Rb2TiV2O8 [P4bm]
functional: r2SCAN, on the structure from r2SCAN, of the electrons alone, at long wavelengths
refractive index n (r2SCAN): 1.786
r2SCAN birefringence: 0.207

MgBeSn<sub>2</sub>P<sub>4</sub> [I-4]
functional: r2SCAN, on the structure from B3LYP, of the electrons alone, at long wavelengths
refractive index n (r2SCAN): 3.060
r2SCAN birefringence: 0.009

YSb3S6 [P21/m]
functional: r2SCAN, on the structure from r2SCAN+rVV10, of the electrons alone, at long wavelengths
refractive index n (r2SCAN): 2.993
r2SCAN birefringence: 0.440

CdAlSbTe [R3m]
functional: r2SCAN, on the structure from HSEsol, of the electrons alone, at long wavelengths
refractive index n (r2SCAN): 2.982
r2SCAN birefringence: 0.054

SnWO4 [Pnna]
functional: r2SCAN, on the structure from r2SCANh, of the electrons alone, at long wavelengths
refractive index n (r2SCAN): 2.508
r2SCAN birefringence: 0.246

LiBiO<sub>3</sub> [Pccn]
functional: r2SCAN, on the structure from r2SCANh, of the electrons alone, at long wavelengths
refractive index n (r2SCAN): 2.324
r2SCAN birefringence: 0.071

SrCuScS<sub>3</sub> [Cmcm]
functional: r2SCAN, on the structure from HSE06, of the electrons alone, at long wavelengths
refractive index n (r2SCAN): 2.608
r2SCAN birefringence: 0.290